Computed values

* Zr4CoCu3 (#25): r²SCAN largest local moment 1.08 Bohr magnetons, μ_0M_s 0.00 T, abs((N_↑ − N_↓)/(N_↑ + N_↓)) at E_F 0.00 %, E(lowest non-FM order) − E(FM) -35 meV per magnetic atom
* MnZn5 (#65): r²SCAN (remark: the magnetic order is undecided) largest local moment 3.61 Bohr magnetons, μ_0M_s 0.00 T, abs((N_↑ − N_↓)/(N_↑ + N_↓)) at E_F 0.00 %, E(lowest non-FM order) − E(FM) -7 meV per magnetic atom
* CeNi (#63): r²SCAN largest local moment 0.73 Bohr magnetons, μ_0M_s 0.25 T, abs((N_↑ − N_↓)/(N_↑ + N_↓)) at E_F 57 %, E(lowest non-FM order) − E(FM) 5 meV per magnetic atom
* Ba3CeCr2O9 (P-3m1): r²SCAN (remark: the magnetic order is undecided) largest local moment 1.66 Bohr magnetons, μ_0M_s 0.00 T